Simulation summary

Crystal	System	Method	Remark	Lower limit of log10 of the uptake rate on bare Ge over that on SiO2 (400 °C)	Lower limit of log10 of the uptake rate on bare Ge over that on SiO2 (500 °C)	Lower limit of log10 of the uptake rate on bare Ge over that on SiO2 (600 °C)	Upper limit of log10 of the uptake rate on bare Ge over that on SiO2 (400 °C)	Upper limit of log10 of the uptake rate on bare Ge over that on SiO2 (500 °C)	Upper limit of log10 of the uptake rate on bare Ge over that on SiO2 (600 °C)
bare Ge(100), with buckled dimers (p(2×2)) versus amorphous SiO2 with 4.1 OH per nm²	initial uptake of Si2H6 with no inhibitor, precursor at 10 Pa	transition-state theory on rev-vdW-DF2//r²SCAN+rVV10 (no better than guessing on published processes)	this method missed its lab check on sticking probabilities; first steps on ideal surfaces, not a film's selectivity; one patch of a glass that a learned potential made; the limits are for a further step that takes 1 s or no time; the slab has a lower form; this approach missed its lab check on selectivity; uptake on bare Ge is rough	4.8	3.7	2.9	7.2	6.3	5.7